{"formula": "rhombohedral CdZnGe₂O₆", "sg": "R3", "xc": "r²SCAN+D3(BJ)", "remark": "doubtful: it includes the strain energy of another functional's geometry", "E_f [eV per atom]": -1.72}
{"formula": "tetragonal Sr₂MnCoO₆", "sg": "P4/mmm", "xc": "GGA-PBE", "E_f [eV per atom]": -1.98}